Simulation summary

| formula | symmetry | system | theory | result |
|---|---|---|---|---|
| ordered Hf<sub>0.5</sub>Ti<sub>0.5</sub>O<sub>2</sub> | P2<sub>1</sub>2<sub>1</sub>2 | -3% biaxial strain in the (001) plane | DFT-PBE | longest center-to-vertex distance in the O coordination polyhedron 2.194 angstrom; lattice strain Δd/d<sub>0</sub> of the (001) planes 3.273 % |
| NbO<sub>4</sub>Ti | Cmmm | - | DFT-PBE | longest center-to-vertex distance in the O coordination polyhedron 2.043 angstrom |
| columbite titanium dioxide | - | -0.5% biaxial strain in the (001) plane | DFT-PBEsol | longest center-to-vertex distance in the O coordination polyhedron 2.072 angstrom; lattice strain Δd/d<sub>0</sub> of the (001) planes 0.457 % |
| Be<sub>4</sub>La<sub>2</sub>O<sub>10</sub>ScY | P1 | -2% uniaxial strain along [001] | DFT-PBEsol | longest center-to-vertex distance in the O coordination polyhedron 1.690 angstrom; mean transverse strain ε<sub>trans</sub> 0.363 % |
| tantalum pentoxide | Pmm2 | +1.2% biaxial strain in the (001) plane | DFT-PBEsol | longest center-to-vertex distance in the O coordination polyhedron 2.114 angstrom; lattice strain Δd/d<sub>0</sub> of the (001) planes -0.716 % |
| orthorhombic O<sub>4</sub>PV | Cmcm | -0.75% biaxial strain in the (001) plane | DFT (r2SCAN) | longest center-to-vertex distance in the O coordination polyhedron 1.557 angstrom; lattice strain Δd/d<sub>0</sub> of the (001) planes 0.686 % |
| BaO<sub>6</sub>PbSn<sub>2</sub> | Amm2 | -1% biaxial strain in the (001) plane | DFT-PBEsol | longest center-to-vertex distance in the O coordination polyhedron 2.077 angstrom; lattice strain Δd/d<sub>0</sub> of the (001) planes 0.697 % |
| K4PbO4 | P-1 | - | DFT (r2SCAN) | longest center-to-vertex distance in the O coordination polyhedron 2.097 angstrom |
| zinc metasilicate | Ibam | +1% uniaxial strain along [010] | DFT-PBEsol | longest center-to-vertex distance in the O coordination polyhedron 1.633 angstrom; mean transverse strain ε<sub>trans</sub> -0.415 % |
| Li2SiO3 | Cmc21 | - | DFT (r2SCAN) | longest center-to-vertex distance in the O coordination polyhedron 1.686 angstrom |
| Al<sub>2</sub>LaO<sub>6</sub>Y | Imm2 | +1.5% biaxial strain in the (001) plane | DFT-PBE | longest center-to-vertex distance in the O coordination polyhedron 1.979 angstrom; lattice strain Δd/d<sub>0</sub> of the (001) planes -0.804 % |
| BaHfO<sub>6</sub>SnSr | Pmmm | -0.8% uniaxial strain along [010] | DFT (r2SCAN) | longest center-to-vertex distance in the O coordination polyhedron 2.070 angstrom; mean transverse strain ε<sub>trans</sub> 0.202 % |
| α-lanthanum metaborate | - | +1.2% biaxial strain in the (001) plane | DFT-PBEsol | longest center-to-vertex distance in the O coordination polyhedron 1.491 angstrom; lattice strain Δd/d<sub>0</sub> of the (001) planes -1.181 % |
| Nb<sub>3</sub>O<sub>8</sub>W | C2/m | -2.25% biaxial strain in the (001) plane | DFT (r2SCAN) | longest center-to-vertex distance in the O coordination polyhedron 2.084 angstrom; lattice strain Δd/d<sub>0</sub> of the (001) planes 2.511 % |
| NbO<sub>8</sub>TiV<sub>2</sub> | Cmmm | -0.5% uniaxial strain along [100] | DFT-PBE | longest center-to-vertex distance in the O coordination polyhedron 2.020 angstrom; mean transverse strain ε<sub>trans</sub> 0.070 % |
| baddeleyite-type hafnium oxide | - | -4.5% biaxial strain in the (010) plane | DFT-PBE | longest center-to-vertex distance in the O coordination polyhedron 2.229 angstrom; lattice strain Δd/d<sub>0</sub> of the (010) planes 3.317 % |